Simulation summary

α-cristobalite SiO2(101) with 4.9 single silanols per nm², band of the antisymmetric Si-O stretch of O bonded to two Si (one mode per cell) at the reacting site before the step O-SiH3* + H2O → O-SiH2(OH)* + H2 (earlier: SiH3(NiPr2) binds at O-H and loses NiPr2 as HNiPr2), 1.6 nm² cell by rev-vdW-DF2 (remark: not checked against measurements) → per-cell infrared absorption intensity for light polarized normal to the surface 220 km/mol